| Compound | System | Method | Remark | Energy of the molecule beside the bond before it reacts (relative to the free gas and the empty glass) [eV] |
|---|---|---|---|---|
| amorphous Al3O3N | reaction Al-O + H2O → Al-OH + H-O of one molecule with one Al-O bond, at one 1.72 Å bond picked as typical, with the attacked Al bonded to 3 O and 1 N, and the leaving O to 3 Al at angles of 109° and 144° to the bond | rev-vdW-DF2 on r²SCAN+rVV10 geometries | not checked against measurements; a learned potential made the glass; other bonds change too; the search is unsure in glasses with a metal; includes a lasting rearrangement of the glass | 1.35 |
| a-SiCN:H with 39 at.% H (modeled as Si36N22C28H54) | reaction Si-H + H2O → Si-OH + H2 of one molecule with one Si-H bond, at one 1.48 Å bond picked for a low product, with the attacked Si bonded to 2 H, 1 N and 1 C, and the leaving H to 1 Si | PBE0-D3(BJ) on r²SCAN+rVV10 geometries | not checked against measurements; the glass is a bond-switching model | -0.36 |
| P-doped amorphous SiO2 (PSG) with eight Si atoms for every P atom (simulation cell Si32P4O74) | reaction P-O + H2O → P-OH + H-O of one molecule with one P-O bond, site selected as typical, P–O distance 1.59 Å, first shell of 4 O for the attacked P and 2 P for the leaving O, P–O–P = 133° | rev-vdW-DF2 on r²SCAN+rVV10 geometries | not checked against measurements; the glass is a bond-switching model | -0.47 |
| amorphous MgAl2O4 | reaction Al-O + H2O → Al-OH + H-O of one molecule with one Al-O bond, at one 1.91 Å bond picked as typical, with the attacked Al bonded to 6 O, and the leaving O to 3 Al and 1 Mg at angles of 91°, 95° and 166° to the bond | rev-vdW-DF2 on r²SCAN+rVV10 geometries | not checked against measurements; a learned potential made the glass; other bonds change too; the search is unsure in glasses with a metal | -0.32 |
| amorphous phase of Al2SiO5 | reaction Si-O + H2O → Si-OH + H-O of one molecule with one Si-O bond, one representative site: d(Si–O) = 1.66 Å, attacked Si neighbors 4 O, leaving O neighbors 1 Si + 2 Al, ∠Si–O–X = 106°, 116° from this bond | PBE0-D3(BJ) on r²SCAN+rVV10 geometries | not checked against measurements; a learned potential made the glass; other bonds change too; the search is unsure in glasses with a metal | -0.83 |
| amorphous phase of CaMgSi2O6 | reaction Mg-O + H2O → Mg-OH + H-O of one molecule with one Mg-O bond, at one 2.1 Å bond picked for a low transition state, with the attacked Mg bonded to 4 O, and the leaving O to 1 Si, 1 Mg and 2 Ca at angles of 92°, 97° and 110° to the bond | PBE0-D3(BJ) on r²SCAN+rVV10 geometries | not checked against measurements; a learned potential made the glass; other bonds change too; the search is unsure in glasses with a metal; includes a lasting rearrangement of the glass | -0.44 |
| amorphous phase of Y2Si2O7 | reaction Y-O + H2O → Y-OH + H-O of one molecule with one Y-O bond, one typical site with d(Y–O) = 2.37 Å, CN(attacked Y) = 7 O, CN(leaving O) = 1 Si + 2 Y, angles at O = 87° and 129° to this bond | PBE0-D3(BJ) on r²SCAN+rVV10 geometries | not checked against measurements; a learned potential made the glass; other bonds change too; the search is unsure in glasses with a metal | 0.85 |
| methyl-terminated OSG (SiCOH) with Me/Si ≈ 0.67 (Si27C18O45H54 cell) | reaction Si-CH3 + NH3 → Si-NH2 + CH4 of one molecule with one Si-CH3 bond, site selected as typical, Si–C distance 1.83 Å, first shell of 3 O and 1 C for the attacked Si, 3 H and 1 Si for the leaving C, Si–C–neighbor angles 108°, 111°, 113° | r²SCAN on r²SCAN+rVV10 geometries | not checked against measurements; the glass is a bond-switching model | -0.07 |
| amorphous phase of La2Si2O7 | reaction La-O + H2O → La-OH + H-O of one molecule with one La-O bond, for cleavage of one typical La–O bond of length 2.64 Å, La center bound to 8 O, departing O bound to 1 Si and 3 La, angles at O of 94°, 98° and 113° to the bond | r²SCAN on r²SCAN+rVV10 geometries | not checked against measurements; a learned potential made the glass; other bonds change too; the search is unsure in glasses with a metal | -0.69 |
| amorphous phase of HfSiO4 | reaction Hf-O + H2 → Hf-H + H-O of one molecule with one Hf-O bond, for cleavage of one 1.94 Å bond chosen for its low transition- and final-state energies, with attack on Hf bound to 7 O and the leaving O bridging 2 Hf at 122° | r²SCAN on r²SCAN+rVV10 geometries | not checked against measurements; a learned potential made the glass; other bonds change too; the search is unsure in glasses with a metal | 0.47 |
| amorphous hydrogenated silicon-rich nitride (SiN:H) with 13 atomic percent hydrogen (simulation cell Si52N56H16) | reaction Si-H + HF → Si-F + H2 of one molecule with one Si-H bond, at one 1.49 Å bond picked for a low transition state, with the attacked Si bonded to 1 H, 2 N and 1 Si, and the leaving H to 1 Si | r²SCAN+rVV10 | not checked against measurements; the glass is a bond-switching model | -0.62 |
| amorphous SiBCN (hydrogen content 8 at.%, cell composition Si28B24N54C8H10) | reaction B-C + H2 → B-H + H-C of one molecule with one B-C bond, cleavage of one 1.72 Å bond chosen for a low-lying transition state, between an attacked B bonded to 1 N and 2 C and a leaving C bonded to 4 B at 87°, 109° and 119° to the cleaved bond | rev-vdW-DF2 on r²SCAN+rVV10 geometries | not checked against measurements; the glass is a bond-switching model; this glass's gap and easiest reactions may be those of defects | -0.18 |
| amorphous phase of AlN | reaction Al-N + H2 → Al-H + H-N of one molecule with one Al-N bond, single reaction site chosen for low E_product, 1.79 Å bond, first shell of attacked Al: 4 N, of leaving N: 3 Al, θ at N = 107° and 136° relative to the bond | r²SCAN+rVV10 | not checked against measurements; a learned potential made the glass; the search is unsure in glasses with a metal | 1.23 |
| amorphous phase of Si3N4 | reaction Si-N + HF → Si-F + H-N of one molecule with one Si-N bond, for cleavage of one 1.66 Å bond selected for a low transition-state energy, where the attacked Si has 4 N neighbors and the departing N has 3 Si neighbors, with angles of 113° and 121° to the bond at that N | PBE0-D3(BJ) on r²SCAN+rVV10 geometries | not checked against measurements; a learned potential made the glass | -0.52 |
| amorphous SiOCN (hydrogen content 11 at.%, cell composition Si40O40N18C10H14) | reaction Si-N + HF → Si-F + H-N of one molecule with one Si-N bond, attack on Si with 2 O, 1 N and 1 C ligands, at one bond of length 1.73 Å selected for a low TS, leaving N bridging 3 Si at 107° and 135° relative to the bond | r²SCAN on r²SCAN+rVV10 geometries | not checked against measurements; the glass is a bond-switching model | -0.50 |
| a-SiN:H with 20 at.% H (Si44N62H26 model) | reaction Si-H + HF → Si-F + H2 of one molecule with one Si-H bond, H bound to 1 Si is displaced from Si with 1 H and 3 N ligands, at a single representative 1.49 Å bond | rev-vdW-DF2 on r²SCAN+rVV10 geometries | not checked against measurements; the glass is a bond-switching model | -0.50 |
| hydrogenated amorphous silicon carbide (SiC:H) with 42% H (modelled as Si40C44H60) | reaction Si-CH3 + H2O → Si-OH + CH4 of one molecule with one Si-CH3 bond, at one 1.88 Å bond picked for a low transition state, with the attacked Si bonded to 2 C and 2 Si, and the leaving C to 3 H and 1 Si at angles of 108°, 109° and 114° to the bond | rev-vdW-DF2 on r²SCAN+rVV10 geometries | not checked against measurements; the glass is a bond-switching model | -0.05 |
| fluorinated silicate glass (SiOF) containing 7 at.% F (Si36F8O68 cell) | reaction Si-O + NH3 → Si-NH2 + H-O of one molecule with one Si-O bond, one site chosen for a low TS energy: bond length 1.61 Å, Si under attack bound to 1 F and 3 O, departing O bound to 2 Si, ∠Si–O–Si = 135° | rev-vdW-DF2 on r²SCAN+rVV10 geometries | not checked against measurements; the glass is a bond-switching model; other bonds change too | -0.44 |
| amorphous phase of Si2N2O | reaction Si-O + HBr → Si-Br + H-O of one molecule with one Si-O bond, scission of a representative 1.64 Å bond, with 1 O and 3 N around the attacked silicon and 2 Si subtending 126° at the leaving oxygen | r²SCAN on r²SCAN+rVV10 geometries | not checked against measurements; a learned potential made the glass | 0.69 |
| BPSG with an atomic ratio B:P:Si = 3:2:14 (modeled as Si28B6P4O75) | reaction B-O + HCl → B-Cl + H-O of one molecule with one B-O bond, one representative bond, r = 1.38 Å, attacked atom B (neighbors O ×3), leaving atom O (neighbors B ×1, P ×1, bond angle 142°) | rev-vdW-DF2 on r²SCAN+rVV10 geometries | not checked against measurements; the glass is a bond-switching model | -0.13 |
| amorphous phase of GeO2 | reaction Ge-O + H2 → Ge-H + H-O of one molecule with one Ge-O bond, attack on the Ge of an GeO4 unit at one 1.77 Å bond chosen for a low saddle point, leaving O shared by 2 Ge with a bridging angle of 116° | PBE0-D3(BJ) on r²SCAN+rVV10 geometries | not checked against measurements; a learned potential made the glass | -0.13 |
| non-crystalline silicon oxycarbide containing 9 atom % C but no H (simulation cell Si42C10O64) | reaction Si-O + HF → Si-F + H-O of one molecule with one Si-O bond, at one 1.68 Å bond selected for a low product energy, attacked Si coordinated by 3 O and 1 C, leaving O by 2 Si, Si–O–Si angle 125° | rev-vdW-DF2 on r²SCAN+rVV10 geometries | not checked against measurements; the glass is a bond-switching model | -0.38 |
| amorphous phase of Hf2Si2O5N2 | reaction Hf-O + H2O → Hf-OH + H-O of one molecule with one Hf-O bond, one reaction site chosen for its low-lying saddle point, scissile bond 2.02 Å, target Hf with a first shell of 3 O and 2 N, leaving O shared by 3 Hf at 122° and 133° to the scissile bond | rev-vdW-DF2 on r²SCAN+rVV10 geometries | not checked against measurements; a learned potential made the glass; other bonds change too; the search is unsure in glasses with a metal | -1.63 |
| amorphous phase of TiSi2O6 | reaction Ti-O + H2O → Ti-OH + H-O of one molecule with one Ti-O bond, at a representative 1.8 Å Ti–O bond, with the attacked Ti coordinated by 5 O, and the leaving O by 1 Si and 1 Ti at 123° to that bond | r²SCAN on r²SCAN+rVV10 geometries | not checked against measurements; a learned potential made the glass; other bonds change too; the search is unsure in glasses with a metal | -0.53 |
| organosilicate glass (SiCOH) with one methyl group to three Si (modelled as Si30C10O55H30) | reaction Si-O + H2O → Si-OH + H-O of one molecule with one Si-O bond, at one 1.63 Å bond picked for a low product, with the attacked Si bonded to 3 O and 1 C, and the leaving O to 2 Si at an angle of 151° to the bond | rev-vdW-DF2 on r²SCAN+rVV10 geometries | not checked against measurements; the glass is a bond-switching model | 0.10 |
| amorphous Si4O5N2 | reaction Si-N + HF → Si-F + H-N of one molecule with one Si-N bond, at one 1.62 Å bond picked for a low transition state, with the attacked Si bonded to 3 N and 1 O, and the leaving N to 2 Si at an angle of 142° to the bond | r²SCAN on r²SCAN+rVV10 geometries | not checked against measurements; a learned potential made the glass | -0.42 |
| amorphous SiO2 with one OH group per six Si atoms (Si36O75H6 model) | reaction Si-OH + H2O → Si-OH + H2O of one molecule with one Si-OH bond, at one 1.61 Å bond in a linkage with Si–O–H angle 120°, chosen for a low saddle-point energy, nearest neighbours 4 O for the attacked Si and 1 H plus 1 Si for the leaving O | r²SCAN+rVV10 | not checked against measurements; the glass is a bond-switching model | -0.84 |
| amorphous phase of TiO2 | reaction Ti-O + H2O → Ti-OH + H-O of one molecule with one Ti-O bond, for one representative 2.02 Å Ti–O bond, attacked Ti coordinated by 6 O, leaving O by 3 Ti, at 101° and 138° to the breaking bond | r²SCAN+rVV10 | not checked against measurements; a learned potential made the glass; other bonds change too; the search is unsure in glasses with a metal | 0.92 |
| hydrogenated amorphous silicon, with 10% H (modelled as H12Si108) | reaction Si-Si + NH3 → Si-NH2 + H-Si of one molecule with one Si-Si bond, at one 2.48 Å bond picked for a low transition state, with the attacked Si bonded to 1 H and 3 Si, and the leaving Si to 4 Si at angles of 101°, 118° and 126° to the bond | r²SCAN+rVV10 | not checked against measurements; a learned potential made the glass; other bonds change too; some cells of the glass have a lower form | -1.16 |
| amorphous Al2O3 | reaction Al-O + H2S → Al-SH + H-O of one molecule with one Al-O bond, at one 1.88 Å bond picked for a low transition state and for a low product, with the attacked Al bonded to 5 O, and the leaving O to 3 Al at angles of 94° and 131° to the bond | rev-vdW-DF2 on r²SCAN+rVV10 geometries | not checked against measurements; a learned potential made the glass; other bonds change too; the search is unsure in glasses with a metal | 0.62 |
| amorphous Zn2SiO4 | reaction Si-O + H2O → Si-OH + H-O of one molecule with one Si-O bond, at one 1.62 Å bond picked for a low transition state, with the attacked Si bonded to 4 O, and the leaving O to 1 Si and 2 Zn at angles of 95° and 142° to the bond | r²SCAN+rVV10 | not checked against measurements; a learned potential made the glass; other bonds change too; the search is unsure in glasses with a metal; includes a lasting rearrangement of the glass | -0.89 |
| amorphous phase of Zr2Al2O7 | reaction Al-O + H2O → Al-OH + H-O of one molecule with one Al-O bond, for one 2.08 Å bond taken as typical, with O (coordinated to 2 Al and 2 Zr, at 91°, 94° and 109° to the bond) displaced from the attacked Al (5-fold coordinated by O) | PBE0-D3(BJ) on r²SCAN+rVV10 geometries | not checked against measurements; a learned potential made the glass; other bonds change too; the search is unsure in glasses with a metal | 0.94 |